formula & space group & case & method & result \\
\hline
orthorhombic TiZrHf$_2$Si$_8$ & C222 & neutral point defect $\mathrm{V_{Hf}}$, 24-site supercell & DFT-r2SCAN & mean outward relaxation of the nearest neighbours around the defect -0.071 angstrom; largest atomic shift in the host crystal 0.241 angstrom \\
trigonal Mg$_2$SeI$_2$ & P$\bar{3}$m1 & - & SevenNet-l3i5+D3(BJ) (machine-learned potential) & formation enthalpy -1.30 eV per atom \\